Simulation summary

| Crystal | Space group | System | Functional | Remark | Surface energy referenced to the bulk and molecular H2 [J/m²] |
|---|---|---|---|---|---|
| orthorhombic Si3GeSn2 | Imm2 | (100) facet, 4.1 Å slab, dangling bonds saturated with H | PET-OMat-S (machine-learned potential) | - | 0.140 |
| monoclinic SnSi2Ge3 | Cm | (010) facet, 8.1 Å slab, dangling bonds saturated with H | PET-OMat-S (machine-learned potential) | - | 0.184 |
| monoclinic Ge4Si | C2/m | (100) facet, 11.5 Å slab, dangling bonds saturated with H | DFT-PBEsol | - | 0.428 |
| trigonal SnGe (tin germanide) | P3m1 | (11-20) facet, 8.6 Å slab, dangling bonds saturated with H | DFT-r2SCAN | - | 0.300 |
| tetragonal SnSi2 (tin silicide) | I-4m2 | (100) facet, 8.3 Å slab, dangling bonds saturated with H | DFT (LDA) | doubtful: it includes the strain energy of another functional's geometry | 0.098 |
| 2H-silicon carbide | P63mc | (10-10) facet, 8.0 Å slab, dangling bonds saturated with H | DFT-r2SCAN | - | 0.011 |
| GeSi3 | C2/m | (100) surface, 12.7 Å film, hydrogen-capped | DFT-PBE | doubtful: it includes the strain energy of another functional's geometry | 0.211 |
| orthorhombic GeSi5 | Imm2 | (100) facet, 5.8 Å slab, dangling bonds saturated with H | DFT-PBE | doubtful: it includes the strain energy of another functional's geometry | 0.129 |
| rhombohedral SnGe3 (tin germanide) | R3m | (11-20) facet, 6.3 Å slab, dangling bonds saturated with H | DFT-PBEsol | - | 0.359 |
| hexagonal-diamond Ge | P63/mmc | (0001) surface, 16.5 Å film, hydrogen-capped | DFT-PBEsol | - | 0.314 |
| orthorhombic SiSn | Imm2 | (010) facet, 3.7 Å slab, dangling bonds saturated with H | DFT-r2SCAN | - | 0.189 |
| diamond cubic Si | Fd-3m | (001) surface, 4.1 Å film, hydrogen-capped | PET-OMAD-S (machine-learned potential) | - | 0.409 |